[r2SCAN] RhIr₅B₄ (#12): density of states at the Fermi energy including spin-orbit interaction = 0.35 per eV per atom, cohesive energy with SOC = 6.44 eV atom⁻¹
[r2SCAN+rVV10] TlAsO₃ (#148): K/G = 1.34, compressional wave velocity = 3.50 km s⁻¹, shear-wave speed cs = 2.14 km s⁻¹, average sound velocity = 2.36 km s⁻¹, ΘD = 282 K, lower limit of lattice thermal conductivity = 0.69 W m⁻¹ K⁻¹
[r2SCAN] Ca₂CuWO₆ (#14): atomic volume = 11.6 A^3/atom
[r2SCAN+rVV10 shifted to the HSE06 gap] HgNp(SO₄)₂ (#164): real part of the refractive index at 589 nm with the electric field perpendicular to c = 1.80, index of refraction along c at a wavelength of 589 nm = 2.70
[r2SCAN+rVV10] La4SiBiN (Cmcm): ρλ along the worst axis = 59.6 ×10⁻¹⁶ Ω m², transport spin polarization Pt = 3 %
[r2SCAN] YMg₅Pt₂ (#71): bandwidth of hyperbolic dispersion = 0.00 eV, mean interband ε″ (800–2500 nm) = 40
[r2SCAN+rVV10] TlSbSeS (#2): EFG tensor eigenvalue Vzz for Se = 25.2 ×10²¹ V/m², (Vxx − Vyy)/Vzz at the Se site = 0.56, EFG tensor eigenvalue Vzz for S = -10.5 ×10²¹ V/m², (Vxx − Vyy)/Vzz at the S site = 0.84, magnitude of CQ(S) = 17.6 MHz, maximum sulfur nuclear quadrupole resonance (NQR) frequency = 9.79 MHz
[r2SCAN] LaNbO4 (P2/c): average Bader charge of La = 2.23 e, average Bader charge of Nb = 2.80 e, average Bader charge of O = -1.26 e
[r2SCAN+U+rVV10] KMoH2Br8 (P-1): density-of-states mass of conduction electrons = 1.0 mₑ, electron effective density of states (Nc) at 300 K = 2.6e+19 per cm³, separation between the lowest conduction band and the next one of the same spin = 0.41 eV, energy separation to the opposite-spin conduction band minimum = 1.51 eV, hole effective mass = 1.4 mₑ, density of states effective mass of holes = 1.6 mₑ
[r2SCAN] SrHfRh2 (P4/mmm): plasma energy ħω_p = 4.33 eV, root-mean-square Fermi velocity = 6.42 ×10⁵ m/s, ρλ = 17.9 ×10⁻¹⁶ Ω m², lowest plasma frequency ωp = 4.28 eV, maximum plasma frequency = 4.42 eV, electrical resistivity times electron mean free path (ρ·λ) for transport along the best axis = 16.0 ×10⁻¹⁶ Ω m²
[r2SCAN] VRuRhAl (#216): Re(ε) at 633 nm = 14, dielectric loss factor ε″ at 633 nm wavelength = 34
[r2SCAN+U] KPb₂UBr₈ (#10): spin splitting between the valence band edges = 1.77 eV, opposite-spin conduction band edge above the CBM = 0.03 eV
[r2SCAN] NaAgTcF₆ (#163): electron effective mass = 31.00 mₑ
[r2SCAN] Th8In (I4/mmm): mean Th Bader volume = 31.9 Å^3, mean In Bader volume = 30.5 Å^3
[r2SCAN] Sr₂InRh₃O₈ (#160): ΔE(VB1–VB2) = 0.22 eV
[r2SCAN] Mo₂NiPd₆ (#69): μ_Mo = 0.17 μB, μ_Ni = 0.59 μB
[r2SCAN] Sr₂Zn₁₅Al₂ (#166): B0 = 74 GPa
[r2SCAN + spin-orbit coupling] Ag3VO4 (P-43n): r2SCAN band gap with spin-orbit coupling = 1.05 eV
[r2SCAN] ScTiAl₂ (#123): Fermi-level DOS projected onto Sc 3d orbitals (per eV per Sc atom) = 1.01, Fermi-level DOS projected onto Ti 3d orbitals (per eV per Ti atom) = 1.42, Fermi-level DOS projected onto Al 3p orbitals (per eV per Al atom) = 0.22
[r2SCAN] Fe₃Ni₄ (#71): 3d orbital population per Fe atom (occupied states) = 6.7, EF-referenced center of mass of the occupied Fe 3d partial DOS = -3.17 eV, 3d orbital population per Ni atom (occupied states) = 8.8, EF-referenced center of mass of the occupied Ni 3d partial DOS = -2.36 eV
[r2SCAN] La₂Ni₃AuSn₄ (#115): L* value = 74, CIE 1976 a* coordinate = 1, CIELAB b* = 7, chroma (C*ab) = 7
[r2SCAN] SrYAg₂ (#123): EFG tensor eigenvalue Vzz for Sr = -4.27 ×10²¹ V/m², (Vxx − Vyy)/Vzz at the Sr site = 0.00, magnitude of CQ(Sr) = 31.5 MHz, maximum strontium nuclear quadrupole resonance (NQR) frequency = 5.25 MHz, EFG tensor eigenvalue Vzz for Y = 2.95 ×10²¹ V/m², (Vxx − Vyy)/Vzz at the Y site = 0.00
[HSE06] FrBi2F7 (Cmmm): calculated band gap = 4.89 eV
[r2SCAN] CaLaPt₈B₂ (#191): bandwidth of hyperbolic dispersion = 0.00 eV, mean interband ε″ (800–2500 nm) = 41